crystal & symmetry & functional & mean distance from C to its 5 nearest neighbours [Å] \\
\hline
Ta$_{6}$C$_{5}$N & No. 38 & DFT (r2SCAN) & 2.187 \\